Calculated properties

Within r²SCAN, rhombohedral Ba3Nb2O8 (space group R-3) is found to have a net moment of 0.00 μB/atom.